{"formula": "tetragonal Y₂Ru₄Ge₃P", "sg": "#99", "xc": "DFT (r2SCAN)", "mean Bader charge (Y) [e]": 1.78, "mean Bader charge (Ru) [e]": -0.59, "mean Bader charge (Ge) [e]": -0.20, "mean Bader charge (P) [e]": -0.59}
{"formula": "tetragonal Ca₄ZnCoSi₄O₁₄", "sg": "#81", "xc": "r2SCAN+U", "mean Bader charge (Ca) [e]": 1.66, "mean Bader charge (Zn) [e]": 1.35, "mean Bader charge (Co) [e]": 1.38, "mean Bader charge (Si) [e]": 3.30, "mean Bader charge (O) [e]": -1.61}
{"formula": "Ni2Ta9Se6", "sg": "P-62m", "xc": "DFT (r2SCAN)", "mean Bader charge (Ni) [e]": -1.48, "mean Bader charge (Ta) [e]": 1.01, "mean Bader charge (Se) [e]": -1.02}
{"formula": "AgInTeS", "sg": "Cc", "xc": "r2SCAN+rVV10", "mean Bader charge (Ag) [e]": 0.30, "mean Bader charge (In) [e]": 1.08, "mean Bader charge (Te) [e]": -0.50, "mean Bader charge (S) [e]": -0.88}
{"formula": "orthorhombic NaAgZnCl₄", "sg": "#74", "xc": "DFT (r2SCAN)", "mean Bader charge (Na) [e]": 0.88, "mean Bader charge (Ag) [e]": 0.63, "mean Bader charge (Zn) [e]": 1.20, "mean Bader charge (Cl) [e]": -0.68}
{"formula": "tetragonal Pd₇GaP₂", "sg": "#139", "xc": "DFT (r2SCAN)", "mean Bader charge (Pd) [e]": -0.10, "mean Bader charge (Ga) [e]": 0.66, "mean Bader charge (P) [e]": 0.02}
{"formula": "rhombohedral Y₃In₃TiS₈", "sg": "#166", "xc": "r2SCAN+rVV10", "mean Bader charge (Y) [e]": 1.99, "mean Bader charge (In) [e]": 0.75, "mean Bader charge (Ti) [e]": 1.87, "mean Bader charge (S) [e]": -1.26}
{"formula": "BaPd3O4", "sg": "Pm-3n", "xc": "DFT (r2SCAN)", "mean Bader charge (Ba) [e]": 1.52, "mean Bader charge (Pd) [e]": 0.81, "mean Bader charge (O) [e]": -0.99}
{"formula": "orthorhombic LaIrAuAl₅", "sg": "#44", "xc": "DFT (r2SCAN)", "mean Bader charge (La) [e]": 1.55, "mean Bader charge (Ir) [e]": -4.70, "mean Bader charge (Au) [e]": -3.55, "mean Bader charge (Al) [e]": 1.34}
{"formula": "monoclinic CsAu(NH₃)", "sg": "#15", "xc": "DFT (r2SCAN)", "mean Bader charge (Cs) [e]": 0.79, "mean Bader charge (Au) [e]": -0.72, "mean Bader charge (N) [e]": -1.20, "mean Bader charge (H) [e]": 0.38}
{"formula": "Sc6PTe5", "sg": "C2/m", "xc": "DFT (r2SCAN)", "mean Bader charge (Sc) [e]": 1.54, "mean Bader charge (P) [e]": -2.38, "mean Bader charge (Te) [e]": -1.38}
{"formula": "monoclinic CrXeF₆", "sg": "#14", "xc": "r2SCAN+U+rVV10", "mean Bader charge (Cr) [e]": 2.31, "mean Bader charge (Xe) [e]": 1.29, "mean Bader charge (F) [e]": -0.60}
{"formula": "monoclinic CaV₄O₈", "sg": "#12", "xc": "r2SCAN+U", "mean Bader charge (Ca) [e]": 1.66, "mean Bader charge (V) [e]": 2.05, "mean Bader charge (O) [e]": -1.23}
{"formula": "tetragonal Hf₃P", "sg": "#86", "xc": "DFT (r2SCAN)", "mean Bader charge (Hf) [e]": 0.70, "mean Bader charge (P) [e]": -2.10}
{"formula": "rhombohedral Ta₂Cr₃Ga", "sg": "#166", "xc": "DFT (r2SCAN)", "mean Bader charge (Ta) [e]": 0.64, "mean Bader charge (Cr) [e]": -0.18, "mean Bader charge (Ga) [e]": -0.72}
{"formula": "tetragonal Sc₄In", "sg": "#139", "xc": "DFT (r2SCAN)", "mean Bader charge (In) [e]": -1.50}
{"formula": "Y2Pt4Zn3Ga", "sg": "P-4m2", "xc": "DFT (r2SCAN)", "mean Bader charge (Y) [e]": 1.88, "mean Bader charge (Pt) [e]": -1.27, "mean Bader charge (Zn) [e]": 0.27, "mean Bader charge (Ga) [e]": 0.50}
{"formula": "orthorhombic Ca₂PtSi₃", "sg": "#69", "xc": "DFT (r2SCAN)", "mean Bader charge (Ca) [e]": 1.43, "mean Bader charge (Pt) [e]": -1.92, "mean Bader charge (Si) [e]": -0.31}
{"formula": "hexagonal CaCu₂Ge", "sg": "#194", "xc": "DFT (r2SCAN)", "mean Bader charge (Ca) [e]": 1.41, "mean Bader charge (Cu) [e]": -0.39, "mean Bader charge (Ge) [e]": -0.62}
{"formula": "C5H8LiNO4", "sg": "P1", "xc": "r2SCAN+rVV10", "mean Bader charge (Li) [e]": 0.91, "mean Bader charge (C) [e]": 0.76, "mean Bader charge (O) [e]": -1.32, "mean Bader charge (N) [e]": -1.18, "mean Bader charge (H) [e]": 0.22}
{"formula": "tetragonal MgRhCu₂", "sg": "#123", "xc": "DFT (r2SCAN)", "mean Bader charge (Mg) [e]": 1.59, "mean Bader charge (Rh) [e]": -1.02, "mean Bader charge (Cu) [e]": -0.29}
{"formula": "monoclinic Fe₃CoP₄", "sg": "#6", "xc": "DFT (r2SCAN)", "mean Bader charge (Fe) [e]": 0.41, "mean Bader charge (Co) [e]": 0.22, "mean Bader charge (P) [e]": -0.36}
{"formula": "tetragonal La₂Au₃SnGe₄", "sg": "#115", "xc": "DFT (r2SCAN)", "mean Bader charge (La) [e]": 1.62, "mean Bader charge (Au) [e]": -0.96, "mean Bader charge (Sn) [e]": 0.05, "mean Bader charge (Ge) [e]": -0.10}
{"formula": "Sr3Au2In9", "sg": "Immm", "xc": "DFT (r2SCAN)", "mean Bader charge (Sr) [e]": 1.36, "mean Bader charge (Au) [e]": -1.00, "mean Bader charge (In) [e]": -0.23}